r2SCAN meta-GGA predicts that LaPbO₂Br [I4mm, #107] has a mean electron mass of 0.47 electron masses.